Calculated properties

Calculations on La2Ni2SnSiN2 (P21/m) (2/2 superlattice) with r2SCAN-L yield a density of states within about 0.4 eV of the Fermi level of 0.427 states/eV per atom.
With GLLB-SC, we obtain for ZnSnAsP (I212121) (1/1 superlattice) a calculated band gap of 0.87 eV.
With PBEsol, we obtain for BaSrAu2P2 (I-4m2) (1/1 superlattice) a density of states within about 0.4 eV of the Fermi level of 0.291 states/eV per atom.
With PBEsol+DMFT, we obtain for Mn2CoNi (Cmmm) a largest lasting moment of a d shell in the paramagnet of 1.481 μB, a largest instantaneous moment of a d shell of 2.462 μB and a mass enhancement of the quasiparticles of 2.675.
Calculations on Ti2Co3Ir3 (R-3m) (1/1 superlattice) with r2SCAN+rVV10 (remark: doubtful: a missing or small moment may come from starting with too little spin, or none) yield a density of states within about 0.4 eV of the Fermi level of 0.972 states/eV per atom.
With PBEsol, we obtain for In8TeSeS2 (Pmm2) (1 + 1 superlattice) a volume of 25.9 Å³ per atom.
With LDA, we obtain for InSn (P4/mmm) (1/1 superlattice) a calculated band gap of 0.00 eV. In experiments on InSn (phase not stated), the band gap is 0 eV (a metal, no gap).
Calculations on HfVTe4 (P-3m1) (1/1 superlattice) with PBEsol+DMFT yield a calculated band gap of 0.00 eV.
Calculations on B2 Mo0.5W0.5 (1/1 superlattice) with PBEsol yield a bulk modulus of 304 GPa.
With LDA, we obtain for Heusler Co2MnGa a density of states within about 0.4 eV of the Fermi level of 0.803 states/eV per atom, a spin polarisation near the Fermi level of 56.29 % and a largest spin moment on one atom of 2.544 μB. As measured, it has an ordered moment of 3 μB (L21, for Mn).
Calculations on Zr2Ti2TeSSe6 (Pm) (2 + 2 superlattice) with rev-vdW-DF2 yield a formation energy of -1.22 eV per atom.
With BLYP, we obtain for NiPtCu6 (P4/nmm) (2/2 superlattice) (remark: doubtful: it includes the strain energy of another functional's geometry) a formation energy of -0.03 eV per atom.
Calculations on PrNi2In (Pmma) with r2SCAN yield a net magnetic moment of 0.54 μB per atom.
Calculations on Ga4TeSeS2 (P3m1) (1 + 1 superlattice) with rev-vdW-DF2 (remark: doubtful: the gap is so narrow that the bands may be inverted) yield a hole mass (harmonic mean over directions) of 0.246 m_e.
With MACE-MPA-0 (machine-learned potential), we obtain for Ti2CoAl2 (I4mm) a shear modulus (Hill average) of 69.59 GPa, a Young's modulus (Hill average) of 178.8 GPa, an elastic constant C11 of 224.9 GPa, an elastic constant C12 of 81.14 GPa, an elastic constant C13 of 107.9 GPa and an elastic constant C33 of 199.7 GPa.
Calculations on ordered NbAs0.5P0.5 (Cm) with AM05 yield a volume of 16.4 Å³ per atom.